CsNa₂Bi in Pmmn, uniaxial strain ε = -0.5% along [010] by HSE06 -> lowest optical phonon at the zone centre (negative if imaginary) 36.86 cm⁻¹
Be₃Zn₃S₅Se in P3m1, biaxially strained by -2% in the (0001) plane by PBEsol -> lowest optical phonon at the zone centre (negative if imaginary) 45.73 cm⁻¹, mean electronic relative permittivity 5.985, long-wavelength refractive index (mean over directions) 2.446, birefringence (extraordinary less ordinary index) 0.069
Pb₂MgSnTe₄ in R3m, biaxially strained by -2% in the (112̄0) plane by PBEsol -> lowest optical phonon at the zone centre (negative if imaginary) 43.97 cm⁻¹
calcium peroxide in Cmcm by r2SCAN -> lowest optical phonon at the zone centre (negative if imaginary) -31.35 cm⁻¹
lanthanum zinc titanate in R3̄ by PBEsol -> lowest optical phonon at the zone centre (negative if imaginary) -50.48 cm⁻¹, mean electronic relative permittivity 5.716, long-wavelength refractive index (mean over directions) 2.391, birefringence (extraordinary less ordinary index) -0.083
Na₂CaHfTe₄ in P2/m, biaxially strained by -2.4% in the (001) plane by r2SCAN -> lowest optical phonon at the zone centre (negative if imaginary) 51.48 cm⁻¹
CaIn₂SnO₆ in R3, at a pressure of 3 GPa by HISS -> lowest optical phonon at the zone centre (negative if imaginary) 144.4 cm⁻¹
NaPdO₆Br in P312 by PBEsol -> lowest optical phonon at the zone centre (negative if imaginary) 151.6 cm⁻¹, mean electronic relative permittivity 5.773, long-wavelength refractive index (mean over directions) 2.403
Ta₂SiP in P4mm by PBEsol -> lowest optical phonon at the zone centre (negative if imaginary) 101.8 cm⁻¹, resistivity from phonons at 300 K (in the basal plane) 20.39 μΩ cm, electron-phonon coupling constant λ 0.479, electrons' mean free path at 300 K 5.682 nm
MgZnIn in F4̄3m by r2SCAN -> lowest optical phonon at the zone centre (negative if imaginary) 145.3 cm⁻¹, electron-phonon coupling constant λ 0.314, electrons' mean free path at 300 K 19.31 nm
CsLi₂F₃ in Immm by PET-MAD-S 1.6 (machine-learned potential) -> lowest optical phonon at the zone centre (negative if imaginary) 103.9 cm⁻¹
HfZrIn in P4/nmm, biaxially strained by -1.2% in the (110) plane by PET-OMat-S (machine-learned potential) -> lowest optical phonon at the zone centre (negative if imaginary) 62.11 cm⁻¹